{"formula": "scission of a ring bond in cyclo[C(CH2CH3)(O)CCCHCHCH]*, yielding CH3CH2C(O)CCCHCHCH*, on Mo(321)", "xc": "r2SCAN+rVV10//rev-vdW-DF2", "remark": "the same calculation in rev-vdW-DF2 missed its lab check", "activation barrier relative to the adsorbed reactant [eV]": 0.45}
{"formula": "reaction CH3C(CH2)C(CH3)CH3* → dmbd* + H* on Ru(0001)", "case": "dmbd: 2,3-dimethylbutadiene", "xc": "optB88-vdW//rev-vdW-DF2", "remark": "the same calculation in rev-vdW-DF2 missed its lab check", "activation barrier relative to the adsorbed reactant [eV]": 0.38}
{"formula": "reaction HMe-amd* → Me-amd* + H* on Ru/Si-terminated CsCl-type RuSi(110)", "case": "HMe-amd: N,N'-dimethylacetamidine, Me-amd: N,N'-dimethylacetamidinate", "xc": "r2SCAN+rVV10//rev-vdW-DF2", "remark": "the same calculation in rev-vdW-DF2 missed its lab check", "activation barrier relative to the adsorbed reactant [eV]": 0.73, "apparent activation barrier, referenced to the gas-phase reactant [eV]": -0.74}
{"formula": "Al(C2H5)3* → Al(C2H5)2* + C2H5* on I-precovered, Al-terminated Al3Ti(110) (6.4 I/nm²)", "case": "surface cell area 1.4 nm²", "xc": "RPBE//rev-vdW-DF2", "remark": "the barrier may be too high, as the path starts above the reactants' lowest state; the reactant is unbound in this method, so this means little", "activation barrier relative to the adsorbed reactant [eV]": 3.43}
{"formula": "reaction RhCp(CO)2* → Rh(cyclo[CCHCHCHCH])(CO)2* + H* on Rh(111) precovered with 1.9 (Cp) per nm²", "case": "surface cell area 1.57 nm²", "xc": "r2SCAN+rVV10//rev-vdW-DF2", "remark": "the same calculation in rev-vdW-DF2 missed its lab check on clean surfaces' barriers; the slab's lower magnetic state isn't used", "activation barrier relative to the adsorbed reactant [eV]": 0.67, "apparent activation barrier, referenced to the gas-phase reactant [eV]": -2.99, "change in apparent activation energy relative to the clean surface, both measured from the gas phase [eV]": 0.22}
{"formula": "the reaction Mo(N(CH3)2)4(NH3)* → Mo(HN(CH3)2)(N(CH3)2)3(NH2)* on Mo/N-terminated β-Mo2N(001)", "xc": "optB88-vdW//rev-vdW-DF2", "remark": "the same calculation in rev-vdW-DF2 missed its lab check; only an estimate, as no saddle converged", "activation barrier relative to the adsorbed reactant [eV]": 0.28}
{"formula": "reaction HCl* → Cl* + H* on Ni/Si-terminated NiSi(111) precovered with 3.5 Cl per nm²", "case": "surface cell area 1.16 nm²", "xc": "r2SCAN+rVV10//rev-vdW-DF2", "remark": "the same calculation in rev-vdW-DF2 missed its lab check on clean surfaces' barriers", "activation barrier relative to the adsorbed reactant [eV]": 0.35, "apparent activation barrier, referenced to the gas-phase reactant [eV]": 0.07, "change in apparent activation energy relative to the clean surface, both measured from the gas phase [eV]": 0.35}
{"formula": "the reaction CH3NC(CH2)NCH3* → CH3NC(CH2)NCH2* + H* on Si-terminated NiSi2(111)", "xc": "RPBE//rev-vdW-DF2", "remark": "the barrier may be too low, as DFT didn't follow the whole path", "activation barrier relative to the adsorbed reactant [eV]": 1.16}